First-principles data

Task: estimate the PET-OMat-S (machine-learned potential) result for SrPd<sub>2</sub>B<sub>2</sub> (strontium palladium boride) in Fddd.
Answer: bulk modulus 117 GPa

Task: estimate the SevenNet-l3i5 (machine-learned potential) result for Ag<sub>5</sub>Si (silver silicide) in C2/m.
Answer: bulk modulus 87 GPa

Q: What does PET-OMat-S (machine-learned potential) give for MgCdSn<sub>2</sub>O<sub>4</sub> (magnesium cadmium tin oxide) in Cmmm?
A: The bulk modulus is 91 GPa.

Task: estimate the GGA-PBEsol result for the Co-Ni-Cu compound Co<sub>4</sub>NiCu in P-6.
Answer: bulk modulus 226 GPa